Crystal; Space group; Case; Theory; Remark; Result
triclinic ordered GeSe0.75S0.25; P-1, No. 2; Pt_Ge, ordered alloy, host site 2i (neighbors: 1 × S, 2 × Se, ⟨d⟩ = 2.53 Å); r2SCAN+rVV10; the spin is unsure; "unpaired-spin count for q = +1 1; unpaired-spin count for q = 0 0.0; unpaired-spin count for q = -2 0.0; Pt local moment for q = +1 (PAW sphere) 0.29 Bohr magnetons"
isolated N adatom on Al(110); -; -; r2SCAN+rVV10; -; "adatom–Al bond length (shortest) at the most stable site 1.90 angstrom; adsorption height at the most stable site, measured from the clean surface's topmost atom -0.25 angstrom; atoms-in-molecules (AIM) charge at the lowest-energy site -2.62 e; absolute Hirshfeld spin moment of the adatom at its most stable site 0.00 Bohr magnetons"
HfSSe-on-ZrS2 bilayer with the HfSSe layer ordered Se-Hf-S upward, in the intermediate stacking midway between AbC AbC and AbC BcA; -; stacking listed bottom to top, anions in uppercase, layers strained to a common in-plane lattice constant; rev-vdW-DF2; not checked against measurements; change in electrostatic potential from the bottom vacuum to the top vacuum 66.9 mV
oxidation of the Ge–Si bond in the SiGe cluster model Ge(SiH3)(OH)F-SiH3 by HO2⁻ in water; -; with 3 more explicit water molecules and 1 mol dm⁻³ etchant, oxidation in more than one step, not the most favourable route found; PBE0-D3(BJ)/SMD//B3LYP-D4; "this method missed its lab check; rough, as a constrained structure stands in for a saddle; ωB97M-V's barriers for Ge and SiGe are far above those from measured etch rates"; ΔG‡ at 25 °C (maximum rise in G from the reactants or any prior minimum) 38.3 kJ mol⁻¹
gallium nitride (GaN); -; Li_Ga-Zn_Ga associate, net magnetization 2 μB (q = -1), 1 μB (q = -2); HISS; "the pair isn't bound at some charges; such values missed their lab check"; "vertical emission energy for radiative electron capture at charge state -1 1.72 eV; vertical optical ionization energy, electron to the conduction band, initial charge state -2 3.41 eV; vertical optical emission energy, defect to valence band, charge -2 before capture 0.65 eV; vertical photoionization energy for hole emission from charge state -1 2.34 eV"
the reaction 2 Ni(CH2CHCH2)2(g) + 3 Al(CH3)3(g) → Ni2Al3(s) + 4 CH3CHCH2(g) + 13/4 C2H4(g) + 5/2 CH4(g); -; -; CCSD(T) with measured sublimation enthalpies and rev-vdW-DF2's formation energy of the solid; -; ΔH(298 K) of reaction -4.34 eV
pristine (110) facet of W; -; ordered monolayer of the carboxylic acid C7HF5O2 (R-COOH → RCOO* + ½ H2, R = pentafluorophenyl), 4.04 molecules/nm², 2 per cell; BEEF-vdW on rev-vdW-DF2 geometries; "this kind of calculation missed its lab check; such changes were mostly too negative"; change in work function after coating (Δφ) 0.08 eV
wurtzite ZnO; P63mc; Na on Zn's site next to a vacancy of O, net spin 0 μB at charge +1 and 1 μB at charge 0; r2SCAN + one-dimensional multiphonon theory with HSE06 coupling; "one charge is never the lowest (negative U); one charge would lose its carrier to a band; from an extrapolated curve; such values missed their lab check badly, and real capture can be far faster"; σp (direct multiphonon, 300 K, q = 0) 6.4e-17 cm²